formula; space group; system; theory; remark; result
zincblende HgTe; -; -1.5% biaxial strain in the (001) plane; DFT (PBEsol); -; min. optical phonon freq. at Γ (imag. as negative) 111.8 1/cm
anti-ReO3 Cu3N; -; +2.25% biaxial strain in the (001) plane; HSE06 hybrid DFT; -; min. optical phonon freq. at Γ (imag. as negative) 103.2 1/cm
Al3MnTiHf2; P6mm; -1% uniaxial strain along [11-20]; r2SCAN meta-GGA; doubtful; min. optical phonon freq. at Γ (imag. as negative) 115.2 1/cm
CuRu4Nb3; I4/mmm; -; HSE06 hybrid DFT; -; min. optical phonon freq. at Γ (imag. as negative) 107.4 1/cm
Ag4KCsRb2S4; C2/m; -; HSE06 hybrid DFT; -; min. optical phonon freq. at Γ (imag. as negative) 43.86 1/cm
SnAlY; P-6m2; -; HSE06 hybrid DFT; -; min. optical phonon freq. at Γ (imag. as negative) -45.14 1/cm
ordered Zn0.5Hg0.5Se; Cm; +1% uniaxial strain along [001]; Stillinger-Weber (force field); -; min. optical phonon freq. at Γ (imag. as negative) 51.33 1/cm
ordered MgS0.2Se0.8; Immm; -; MACE-MPA-0 (machine-learned potential); -; min. optical phonon freq. at Γ (imag. as negative) 84.47 1/cm
ordered K0.75Rb0.25I; Cmmm; -; r²SCAN+D4; -; "min. optical phonon freq. at Γ (imag. as negative) 28.69 1/cm; direction-averaged optical dielectric constant 2.729; orientationally averaged refractive index in the long-wavelength limit 1.652"
CrB-type NiB; -; +4.5% shear strain between [010] and [100]; MACE-MPA-0 (machine-learned potential); -; min. optical phonon freq. at Γ (imag. as negative) 197.4 1/cm
Cu2Sb-type AlMnGe; P4/nmm; -; HSE06 hybrid DFT; doubtful; min. optical phonon freq. at Γ (imag. as negative) 112.7 1/cm
In4CdP4Se; R3m; -; MACE-MPA-0 (machine-learned potential); -; min. optical phonon freq. at Γ (imag. as negative) 30.17 1/cm